Crystal	System	Functional	Remark	Strain energy [meV atom⁻¹]
hcp Zn	uniaxial strain ε = -2% along [0001]	DFT (PBEsol)	doubtful	2.682